{"formula": "BaCu2Si (10-10)", "sg": "P6_3/mmc, #194", "case": "10.7 Å film", "xc": "r2SCAN+SOC", "specific surface energy [J m⁻²]": 1.09}